Calculated properties

According to DFT-HSE06, a neutral Se vacancy in a sheet of InSbSeTe2 (35-atom cell, from the pure elements) (remark: doubtful) has an E_form of 1.55 eV.
At the DFT-HSE06 level, O-site C (next to 2 V) in cubic HfV2O7 in Pa-3 (1 in 28) shows an a-axis length of 8.890 angstrom, a ⟨d⟩ from the doped site to its 2 NNs of 1.922 angstrom and a lattice volume change on a per-atom basis of 0.827 %.
According to r2SCAN0+SOC, O-site S (site 4 of 4) in La2ZnO4 in C2/m (6.25% S) has a theoretical max. energy gap near EF of 5.305 eV and a theoretical E_LUMO − E_HOMO of 5.305 eV.
According to DFT-r2SCAN, B-site Ga in YB in R-3m (1 in 14) has a DOS within ~0.4 eV of EF of 0.692 states/eV per atom.
At the OFR2 level, Ti-site Ru in NiAs-type TiS (1 in 18) (remark: doubtful: it includes the strain energy of another functional's geometry) shows an energy of substitution of 2.85 eV.
At the SG4 level, YBiSb4O8BrCl in I4mm shows an electron effective mass of 0.25 m_0.
At the DFT-r2SCAN level, the Ag3Te(10-10) surface in P6_3/mmc (10.7 Å film) shows an ionisation energy of 4.63 eV.
According to DFT-HSE06, BaCa3Sn2Sb4 in C2 (remark: doubtful: it includes the strain energy of another functional's geometry) has a formation enthalpy of -0.74 eV/atom.
At the DFT-PBEsol level, RhCu4Al5 in P4/m shows a DOS within ~0.2 eV of EF of 0.241 states/eV per atom.
At the DFT-PBEsol level, TaTiNi10 in C2/m shows a DOS within ~0.4 eV of EF of 1.022 states/eV per atom, a G_Hill of 97.48 GPa, an E_VRH of 256.1 GPa, a highest zone-center phonon frequency of the computed cell of 286.5 cm-1, a mixing energy relative to TaNi5 and TiNi5 in the Cmmm structure of -0.933 meV atom⁻¹ and a Poisson's ratio νH in the Hill approximation of 0.313.
According to PET-OMat-S (machine-learned potential), the BaZnSi(11-20) surface in P6_3/mmc (6.4 Å film) has a specific surface energy of 0.71 J/m2.
At the DFT-r2SCAN level, neutral antisite Te on the Ti sublattice in a sheet of TiGeTe4 (36-atom cell) (remark: doubtful) shows an ionisation energy of 4.70 eV.
At the r2SCAN+rVV10 level, Sc-site Mn (site 2 of 3) in Sc3InN4 in Pmmn (1 in 12) shows a total magnetization of the cell of 4 μ_B and a maximum local spin moment of 3.627 μ_B.
At the DFT-HSE06 level, the TlCdSb(010) surface in Pnma (4.9 Å film) shows a theoretical direct gap Eg,dir of 0.885 eV.
According to DFT-PBEsol, the neutral Sn self-interstitial in CaLaInSn in F-43m (32-atom cell) has a DOS within ~0.4 eV of EF of 0.641 states/eV per atom.
According to HISS, the Ta4Al2CN(11-20) surface in P-3m1 (7.5 Å film) has a theoretical electronic band gap of 0.00 eV.